{"formula": "ZrIrIn intermetallic", "sg": "P6̄2m", "xc": "DFT (r2SCAN)", "total magnetic moment per atom [μB per atom]": 0.03}
{"formula": "ScFeC₂ (scandium iron carbide)", "sg": "P4/nmm", "xc": "DFT (r2SCAN)", "ε′(633 nm)": 2.8, "ε2 at 633 nm": 19}